Simulation summary

crystal	symmetry	method	E_form [eV atom⁻¹]
ScRu2P2	I4/mmm	TM	-0.99
Ta5Cu	Cmmm	hybrid DFT (HSE06)	0.12